Simulation summary

A freestanding 0.65-nm-thick (110)-oriented thin film of NZr (#225) (4 monolayers) was studied in PBEsol on rescaled r2SCAN geometries (remark: functionals differ widely on its moments), where its g(EF), electronic density of states per atom at the Fermi level equals 0.361 states/(eV atom).